Simulation summary

formula & symmetry & method & refractive index at 589 nm (at 22° from c) & refractive index at 589 nm (at 17° from b) & refractive index at 589 nm (nearly perpendicular to the bc plane) \\
\hline
ErPSe$_4$ & No. 2 & r2SCAN+rVV10 shifted to the HSE06 gap & 2.63 & 2.77 & 2.91 \\